amorphous InGaZnO4 of low density (5.53 g/cm³), O atom (bonded to 1 Ga and 2 Zn; 2.59 Å from the defect) at an O vacancy (charge 0; the missing O was bonded to 1 In, 1 Ga and 1 Zn; nearest metals Ga at 1.6 Å, In at 1.8 Å, Zn at 1.9 Å, Zn at 3.1 Å and Zn at 3.1 Å) by r²SCAN (remark: such values missed their lab check; a learned potential made the glass; includes a lasting rearrangement of the glass) => electric quadrupole coupling constant C_Q of the O-17 nucleus 4.95 MHz, electric field gradient asymmetry parameter 0.52